r²SCAN+rVV10 run on amorphous HfO2 bearing 6.7 fluorine atoms per square nanometer, reaction MoCl5 → MoCl4* + Cl* at a full inhibitor layer of (dimethylamino)trimethylsilane (bound by SiMe3(NMe2) + F* → C2H6N* + SiC3H9F; 2.5 per nm²), 1.19 nm² supercell (remark: one patch of a glass that a learned potential made; the slab has a lower form) finished: Bader charge of the reacting Hf atom at the transition state = 2.72 e, Bader charge of the reacting O atom at the transition state = -1.36 e, Bader charge of the reacting Mo atom at the transition state = 2.05 e, Bader charge of the reacting Cl atom at the transition state = -0.54 e